DFT results

BiNbO4 (010) [Pnna] grown on ZnCr2O4 (111) [Fd-3m]; r2SCAN+rVV10; work of separation: 1.07 J/m²; shortest distance across: 1.92 Å; interface dipole: -1.46 eV
CdZnTe2 (110) covered by Zr5Si3; r2SCAN; interface energy: 0.651 J/m²
CaCd2P2 (0001) [P-3m1] on CdSe (0001)A [P63mc], lattice match 2; r2SCAN+rVV10 with HSE06 band edges; valence offset (film less substrate): 0.736 eV; conduction offset (film less substrate): 0.897 eV
P42/mnm RuIn3(101) on F-43m GaAs(110); r2SCAN+rVV10 with HSE06 band edges; valence offset (film less substrate): 0.104 eV; conduction offset (film less substrate): -0.643 eV
In0.0625Ga0.9375As0.75P0.25/In0.4375Al0.5Ga0.0625As heterojunction grown on In0.375Al0.625As(001); HSE06 with spin–orbit coupling; electron barrier from the first layer into the second: 0.155 eV; hole barrier from the first layer into the second: 0.337 eV; calculated first layer's gap: 0.978 eV; calculated second layer's gap: 1.47 eV
Si (100) covered by ScSi, with Te segregated at the interface; r2SCAN with HSE06 band edges (remark: this method failed a lab check: a barrier's change on adding atoms); electron barrier: 0.254 eV; hole barrier: 0.865 eV
NiTe2/MoSe2 monolayer junction; r2SCAN+rVV10; unrelaxed work of separation: 0.300 J/m²; spacing: 3.52 Å; work function of the contact: 4.67 eV; change of vacuum level on adding the sheet: -0.0356 eV
GeS/SnS2 van der Waals heterostructure; r2SCAN+rVV10; binding energy: 15.2 meV/Å²; spacing: 3.30 Å; interface dipole: -0.0751 eV
C49 ZrSi2; r2SCAN; energy of formation: -0.66 eV/atom; vs measured: formation enthalpy -159 kJ/mol (298 K)
Fm-3m LuS(100) on Pm-3m Cu3Au(100); r2SCAN+rVV10; work of separation: 2.25 J/m²; shortest distance across: 2.89 Å; contact potential: -2.50 eV
Fm-3m Ag(100) on Pm-3m CsPbCl3(100); r2SCAN+rVV10; shortest distance across: 2.85 Å; interface dipole: 0.354 eV
HfN (100) [Fm-3m] grown on CaMoO4 (001) [I41/a]; r2SCAN+rVV10 (remark: this method failed a lab check: work of separation); work of separation: 1.91 J/m²
ordered GeTe0.875Se0.125 (R3m, rhombohedral); r2SCAN+rVV10; calculated band gap: 0.43 eV
Pt (111) [Fm-3m] grown on C (0001) [P63/mmc]; r2SCAN+rVV10; work of separation: 0.594 J/m²; shortest distance across: 3.33 Å; contact potential: 1.56 eV
MoSeTe/MoTeSe van der Waals heterostructure; r2SCAN+rVV10 with HSE06 band edges (remark: this method failed a lab check: barrier for holes); hole barrier from the lower sheet into the upper: -0.683 eV
K3AuO (110) [Pm-3m] on CuInSe2 (101) [I-42d]; r2SCAN+rVV10 with HSE06 band edges; valence offset (film less substrate): 0.508 eV; conduction offset (film less substrate): 1.17 eV